Relaxed structures from a DFT study of SiMe4 adsorbed on amorphous Al2O3 with 7.2 F per nm²

They can include metastable forms and reference structures, such as a clean host or a free molecule. Learned potentials proposed many of the starting structures, and made any amorphous part.

A slab (Al36C4F8H18O53Si), relaxed in r2SCAN+rVV10 with the first 52 atoms held:
120
Lattice="10.3634 0 0 -0.0736 10.699 0 0 0 32" pbc="T T F"
H 0.559 4.656 5
H 9.607 0.713 5.199
H 5.632 10.403 5.731
O 0.467 5.129 5.829
O 9.748 10.666 5.761
H 9.216 6.821 6.071
O 5.081 10.394 6.52
H 5.85 3.325 6.611
H 1.074 0.032 6.696
O 8.667 6.339 6.703
O 9.895 2.857 6.856
O 7.309 9.059 6.923
O 7.394 1.112 7.008
O 5.21 2.731 7.013
O 2.407 3.369 7.13
Al 9.449 4.684 7.081
Al 1.776 5.05 7.104
O 2.843 6.349 7.106
Al 8.641 10.293 7.097
O 1.708 0.529 7.281
Al 1.059 2.227 7.485
Al 5.694 1.061 7.626
O 7.882 4.029 7.639
O 9.609 8.793 7.656
Al 8.473 2.212 7.85
Al 5.698 9.097 7.78
Al 8.071 7.673 7.858
O 3.776 9.044 8.201
Al 3.864 3.176 8.336
O 0.419 4.942 8.326
O 9.387 0.712 8.424
Al 3.141 7.388 8.432
O 4.031 1.361 8.509
O 6.329 7.542 8.528
Al 2.936 10.63 8.5
O 5.972 10.427 8.972
Al 6.879 4.149 9.114
O 0.801 2.328 9.245
O 5.134 4.168 9.174
Al 10.305 8.272 9.16
O 1.593 7.613 9.329
O 9.011 7.104 9.36
O 7.605 2.534 9.503
O 2.728 4.054 9.619
Al 0.226 0.58 9.739
O 4.096 6.629 9.674
Al 0.954 4.024 9.782
O 1.936 10.629 9.955
O 7.274 5.504 10.122
Al 5.875 6.843 10.183
O 9.971 9.604 10.252
Al 4.009 4.947 10.604
Al 8.878 5.946 10.706
Al 5.893 10.091 10.683
O 10.068 4.609 10.887
Al 8.133 1.838 11.041
Al 1.983 7.236 11.042
O 9.812 1.267 11.227
O 6.343 8.376 11.212
O 7.016 0.558 11.47
O 2.48 5.626 11.528
O 5.215 5.712 11.642
O 0.3 7.43 11.655
Al 2.602 10.425 11.685
O 4.46 10.547 11.661
Al 10.072 9.136 11.904
O 2.764 8.526 11.978
O 8.053 3.24 12.104
O 2.302 1.424 12.327
O 5.225 2.488 12.296
O 8.611 5.899 12.531
O 0.899 10.178 12.588
Al 0.453 1.199 12.749
Al 9.562 4.272 12.704
Al 5.748 0.69 12.94
F 0.438 3.005 12.915
O 8.839 8.506 12.948
Al 3.621 2.327 13.043
Al 7.053 8.488 12.962
Al 6.641 3.16 13.189
Al 2.264 5.223 13.269
Al 5.131 5.943 13.377
Al 9.968 6.96 13.361
O 0.553 5.431 13.474
O 3.236 3.882 13.572
Al 2.758 8.14 13.72
O 6.601 9.997 13.684
O 3.468 6.524 13.849
O 6.482 7.05 13.805
O 9.524 1.177 14.041
O 6.181 4.643 13.995
F 4.273 1.037 14.059
O 6.822 1.682 14.081
F 1.057 7.874 14.157
Al 7.681 5.64 14.264
O 8.73 4.084 14.383
Al 7.923 0.401 14.662
F 3.423 9.307 14.651
F 8.99 6.716 14.866
Al 9.432 2.632 15.139
F 8.26 9.904 15.744
F 0.537 2.965 15.823
F 8.302 1.824 16.142
H 4.238 4.2 16.187
H 7.231 4.726 16.217
H 6.704 6.49 16.192
H 3.8 5.88 16.523
C 7.054 5.642 16.793
C 4.106 4.936 16.984
H 7.981 5.931 17.287
H 3.275 4.594 17.604
Si 5.663 5.161 17.993
H 6.316 2.771 18.08
H 5.208 7.482 18.741
C 6.159 3.563 18.817
C 5.447 6.537 19.234
H 7.087 3.675 19.382
H 5.388 3.222 19.511
H 6.353 6.689 19.823
H 4.634 6.311 19.928

A slab (Al36C4F8H18O53Si), relaxed in r2SCAN+rVV10 with the first 52 atoms held:
120
Lattice="10.3634 0 0 -0.0736 10.699 0 0 0 32" pbc="T T F"
H 0.559 4.656 5
H 9.607 0.713 5.199
H 5.632 10.403 5.731
O 0.467 5.129 5.829
O 9.748 10.666 5.761
H 9.216 6.821 6.071
O 5.081 10.394 6.52
H 5.85 3.325 6.611
H 1.074 0.032 6.696
O 8.667 6.339 6.703
O 9.895 2.857 6.856
O 7.309 9.059 6.923
O 7.394 1.112 7.008
O 5.21 2.731 7.013
O 2.407 3.369 7.13
Al 9.449 4.684 7.081
Al 1.776 5.05 7.104
O 2.843 6.349 7.106
Al 8.641 10.293 7.097
O 1.708 0.529 7.281
Al 1.059 2.227 7.485
Al 5.694 1.061 7.626
O 7.882 4.029 7.639
O 9.609 8.793 7.656
Al 8.473 2.212 7.85
Al 5.698 9.097 7.78
Al 8.071 7.673 7.858
O 3.776 9.044 8.201
Al 3.864 3.176 8.336
O 0.419 4.942 8.326
O 9.387 0.712 8.424
Al 3.141 7.388 8.432
O 4.031 1.361 8.509
O 6.329 7.542 8.528
Al 2.936 10.63 8.5
O 5.972 10.427 8.972
Al 6.879 4.149 9.114
O 0.801 2.328 9.245
O 5.134 4.168 9.174
Al 10.305 8.272 9.16
O 1.593 7.613 9.329
O 9.011 7.104 9.36
O 7.605 2.534 9.503
O 2.728 4.054 9.619
Al 0.226 0.58 9.739
O 4.096 6.629 9.674
Al 0.954 4.024 9.782
O 1.936 10.629 9.955
O 7.274 5.504 10.122
Al 5.875 6.843 10.183
O 9.971 9.604 10.252
Al 4.009 4.947 10.604
Al 8.878 5.943 10.705
Al 5.891 10.095 10.682
O 10.068 4.606 10.889
Al 8.131 1.842 11.045
Al 1.988 7.237 11.041
O 9.811 1.268 11.227
O 6.342 8.38 11.206
O 7.014 0.561 11.47
O 2.482 5.626 11.53
O 5.215 5.71 11.644
O 0.304 7.43 11.653
Al 2.602 10.427 11.687
O 4.46 10.551 11.66
Al 10.075 9.136 11.902
O 2.768 8.525 11.98
O 8.05 3.242 12.112
O 2.301 1.425 12.331
O 5.224 2.494 12.308
O 8.612 5.897 12.53
O 0.901 10.177 12.587
Al 9.558 4.272 12.709
Al 0.452 1.197 12.751
Al 5.749 0.693 12.941
F 0.429 3.001 12.929
Al 7.054 8.493 12.95
O 8.84 8.507 12.942
Al 3.619 2.327 13.054
Al 6.64 3.165 13.205
Al 2.264 5.221 13.27
Al 5.132 5.946 13.379
Al 9.971 6.959 13.351
O 0.552 5.429 13.473
O 3.225 3.878 13.586
Al 2.76 8.138 13.723
O 6.601 9.996 13.683
O 6.484 7.056 13.787
O 3.469 6.52 13.857
O 9.523 1.165 14.044
O 6.178 4.649 14.012
F 4.274 1.031 14.061
O 6.826 1.679 14.082
F 1.058 7.873 14.154
Al 7.674 5.646 14.267
O 8.72 4.085 14.393
Al 7.919 0.394 14.671
F 3.422 9.31 14.651
F 8.999 6.723 14.852
Al 9.416 2.621 15.139
F 8.245 9.875 15.744
F 0.505 2.969 15.848
F 8.299 1.783 16.136
H 6.902 6.704 16.073
H 7.846 5.162 16.447
C 7.083 5.88 16.774
H 6.15 5.342 16.935
H 9.401 8.162 17.174
H 10.132 6.599 17.586
C 9.463 7.387 17.942
H 6.588 8.856 17.973
Si 7.767 6.723 18.338
H 9.917 7.833 18.83
C 6.604 8.114 18.774
H 5.584 7.761 18.937
H 8.494 4.603 19.408
C 7.843 5.434 19.688
H 6.928 8.622 19.686
H 6.855 5.024 19.908
H 8.236 5.863 20.613

A slab (Al36C4F8H18O53Si), relaxed in r2SCAN+rVV10 with the first 52 atoms held:
120
Lattice="10.3634 0 0 -0.0736 10.699 0 0 0 32" pbc="T T F"
H 0.559 4.656 5
H 9.607 0.713 5.199
H 5.632 10.403 5.731
O 0.467 5.129 5.829
O 9.748 10.666 5.761
H 9.216 6.821 6.071
O 5.081 10.394 6.52
H 5.85 3.325 6.611
H 1.074 0.032 6.696
O 8.667 6.339 6.703
O 9.895 2.857 6.856
O 7.309 9.059 6.923
O 7.394 1.112 7.008
O 5.21 2.731 7.013
O 2.407 3.369 7.13
Al 9.449 4.684 7.081
Al 1.776 5.05 7.104
O 2.843 6.349 7.106
Al 8.641 10.293 7.097
O 1.708 0.529 7.281
Al 1.059 2.227 7.485
Al 5.694 1.061 7.626
O 7.882 4.029 7.639
O 9.609 8.793 7.656
Al 8.473 2.212 7.85
Al 5.698 9.097 7.78
Al 8.071 7.673 7.858
O 3.776 9.044 8.201
Al 3.864 3.176 8.336
O 0.419 4.942 8.326
O 9.387 0.712 8.424
Al 3.141 7.388 8.432
O 4.031 1.361 8.509
O 6.329 7.542 8.528
Al 2.936 10.63 8.5
O 5.972 10.427 8.972
Al 6.879 4.149 9.114
O 0.801 2.328 9.245
O 5.134 4.168 9.174
Al 10.305 8.272 9.16
O 1.593 7.613 9.329
O 9.011 7.104 9.36
O 7.605 2.534 9.503
O 2.728 4.054 9.619
Al 0.226 0.58 9.739
O 4.096 6.629 9.674
Al 0.954 4.024 9.782
O 1.936 10.629 9.955
O 7.274 5.504 10.122
Al 5.875 6.843 10.183
O 9.971 9.604 10.252
Al 4.009 4.947 10.604
Al 8.878 5.943 10.704
Al 5.891 10.095 10.682
O 10.068 4.606 10.889
Al 8.131 1.841 11.044
Al 1.988 7.237 11.041
O 9.811 1.268 11.227
O 6.342 8.38 11.206
O 7.014 0.561 11.47
O 2.482 5.627 11.53
O 5.215 5.71 11.643
O 0.304 7.43 11.653
Al 2.602 10.426 11.687
O 4.46 10.551 11.661
Al 10.075 9.136 11.902
O 2.768 8.525 11.98
O 8.05 3.241 12.111
O 2.301 1.425 12.331
O 5.224 2.494 12.308
O 8.612 5.897 12.529
O 0.901 10.177 12.587
Al 9.558 4.272 12.708
Al 0.452 1.196 12.751
Al 5.75 0.693 12.941
F 0.429 3.001 12.929
O 8.84 8.507 12.942
Al 7.054 8.492 12.95
Al 3.62 2.327 13.054
Al 6.641 3.164 13.205
Al 2.264 5.222 13.27
Al 5.132 5.946 13.378
Al 9.971 6.959 13.352
O 0.552 5.429 13.474
O 3.226 3.879 13.585
Al 2.76 8.138 13.724
O 6.601 9.996 13.683
O 6.484 7.055 13.787
O 3.469 6.52 13.857
O 9.523 1.165 14.044
O 6.178 4.649 14.011
F 4.274 1.031 14.061
O 6.826 1.679 14.082
F 1.058 7.873 14.155
Al 7.674 5.645 14.266
O 8.72 4.084 14.392
Al 7.919 0.394 14.671
F 3.423 9.309 14.65
F 8.998 6.722 14.852
Al 9.416 2.621 15.138
F 8.244 9.877 15.746
F 0.505 2.968 15.847
F 8.299 1.784 16.136
H 6.906 6.699 16.078
H 7.862 5.161 16.438
C 7.09 5.868 16.769
H 6.161 5.318 16.916
H 9.374 8.175 17.202
H 10.128 6.62 17.6
C 9.445 7.393 17.962
H 6.533 8.808 18.011
Si 7.761 6.696 18.347
C 6.574 8.059 18.806
H 9.89 7.836 18.857
H 5.563 7.683 18.974
H 8.525 4.572 19.384
C 7.857 5.387 19.675
H 6.896 8.566 19.718
H 6.877 4.954 19.885
H 8.24 5.807 20.608

A slab (Al36C4F8H18O53Si), relaxed in r2SCAN+rVV10 with the first 52 atoms held:
120
Lattice="10.3634 0 0 -0.0736 10.699 0 0 0 32" pbc="T T F"
H 0.559 4.656 5
H 9.607 0.713 5.199
H 5.632 10.403 5.731
O 0.467 5.129 5.829
O 9.748 10.666 5.761
H 9.216 6.821 6.071
O 5.081 10.394 6.52
H 5.85 3.325 6.611
H 1.074 0.032 6.696
O 8.667 6.339 6.703
O 9.895 2.857 6.856
O 7.309 9.059 6.923
O 7.394 1.112 7.008
O 5.21 2.731 7.013
O 2.407 3.369 7.13
Al 9.449 4.684 7.081
Al 1.776 5.05 7.104
O 2.843 6.349 7.106
Al 8.641 10.293 7.097
O 1.708 0.529 7.281
Al 1.059 2.227 7.485
Al 5.694 1.061 7.626
O 7.882 4.029 7.639
O 9.609 8.793 7.656
Al 8.473 2.212 7.85
Al 5.698 9.097 7.78
Al 8.071 7.673 7.858
O 3.776 9.044 8.201
Al 3.864 3.176 8.336
O 0.419 4.942 8.326
O 9.387 0.712 8.424
Al 3.141 7.388 8.432
O 4.031 1.361 8.509
O 6.329 7.542 8.528
Al 2.936 10.63 8.5
O 5.972 10.427 8.972
Al 6.879 4.149 9.114
O 0.801 2.328 9.245
O 5.134 4.168 9.174
Al 10.305 8.272 9.16
O 1.593 7.613 9.329
O 9.011 7.104 9.36
O 7.605 2.534 9.503
O 2.728 4.054 9.619
Al 0.226 0.58 9.739
O 4.096 6.629 9.674
Al 0.954 4.024 9.782
O 1.936 10.629 9.955
O 7.274 5.504 10.122
Al 5.875 6.843 10.183
O 9.971 9.604 10.252
Al 4.009 4.947 10.604
Al 8.878 5.943 10.705
Al 5.891 10.095 10.682
O 10.068 4.606 10.889
Al 8.131 1.842 11.045
Al 1.988 7.237 11.041
O 9.811 1.268 11.227
O 6.342 8.38 11.206
O 7.014 0.561 11.47
O 2.482 5.627 11.53
O 5.215 5.71 11.644
O 0.304 7.43 11.653
Al 2.602 10.427 11.687
O 4.459 10.551 11.66
Al 10.075 9.137 11.902
O 2.768 8.525 11.98
O 8.05 3.242 12.11
O 2.301 1.426 12.331
O 5.223 2.494 12.307
O 8.611 5.898 12.53
O 0.902 10.178 12.587
Al 9.558 4.272 12.709
Al 0.452 1.197 12.751
Al 5.749 0.693 12.941
F 0.43 3.002 12.928
O 8.839 8.508 12.942
Al 7.054 8.493 12.951
Al 3.619 2.327 13.054
Al 6.64 3.165 13.203
Al 2.263 5.222 13.27
Al 5.132 5.946 13.379
Al 9.971 6.959 13.351
O 0.552 5.43 13.474
O 3.225 3.878 13.586
Al 2.76 8.138 13.724
O 6.6 9.997 13.683
O 6.483 7.056 13.788
O 3.469 6.52 13.857
O 9.524 1.166 14.044
O 6.177 4.649 14.011
F 4.274 1.032 14.061
O 6.826 1.679 14.081
F 1.058 7.873 14.154
Al 7.673 5.646 14.269
O 8.721 4.085 14.392
F 3.42 9.311 14.65
Al 7.92 0.396 14.671
F 8.999 6.724 14.852
Al 9.417 2.622 15.139
F 8.243 9.876 15.744
F 0.505 2.969 15.849
F 8.298 1.783 16.134
H 6.911 6.7 16.097
H 7.853 5.146 16.425
C 7.087 5.853 16.77
H 6.154 5.308 16.913
H 9.315 8.196 17.212
H 10.123 6.656 17.55
C 9.429 7.399 17.95
H 6.459 8.714 18.151
Si 7.779 6.638 18.361
H 9.885 7.832 18.844
C 6.565 7.94 18.915
H 5.577 7.52 19.114
H 8.639 4.499 19.282
C 7.956 5.278 19.628
H 6.996 4.806 19.849
H 6.907 8.428 19.831
H 8.355 5.67 20.567
